First-principles data

loss of one I atom from adsorbed AlClI$_3$ to the Al/Rh-terminated RhAl(110) surface, leaving AlClI$_2$* and I*; rev-vdW-DF2 (remark: the saddle is mainly another motion than the bond's breaking; further bonds break past the saddle); length of the breaking Al-I bond in the transition state 2.67 Å; magnitude of the TS imaginary frequency with the slab atoms held fixed 39 cm-1; transition-state net Bader charge of the adsorbate -0.19 e; ΔZPE‡ (forward) -0.01 eV
substitutional Mo on the W site next to Se vacancy in freestanding 2H-WSe$_2$ monolayer; r2SCAN+rVV10+SOC (remark: such values missed their lab check); transition level ε(0/-) measured from the VBM 1.11 eV; transition level ε(0/-) measured down from the CBM 0.31 eV; (0/-1) charge transition level relative to the vacuum level -3.98 eV
gas-phase reaction Ru(C6H6) + C6H5OH → RuH(OC6H5)(C6H6), second reactant: a molecular model of a phenolic hydroxyl; surface modeled: an oxidised carbon mask, or a resist; r2SCAN-D4//ωB97X-D3(BJ) (ωB97X-V for some structures) (remark: not checked against measurements; another of the model's groups binds in the highest saddle, which may lie too low); ΔH‡ (298 K, triplet path, vs. separated reactants) -31.6 kJ mol⁻¹
NiAl (Pm-3m), dissolved Zn, rich limits set by the pure elements or spontaneous vacancies, ignoring other compounds; optB86b-vdW on r2SCAN geometries (remark: the same calculation in r2SCAN missed its lab check; this route is in doubt); Ni-rich equilibrium activation enthalpy of diffusion via V_Ni, with its most stable site as the zero of energy 5.53 eV; activation energy for Al-vacancy-mediated diffusion at equilibrium under Ni-rich conditions, referenced to the most stable site 2.62 eV; activation energy for Ni-vacancy-mediated diffusion at equilibrium under Al-rich conditions, referenced to the most stable site 2.50 eV; Al-rich equilibrium activation enthalpy of diffusion via V_Al, with its most stable site as the zero of energy 3.84 eV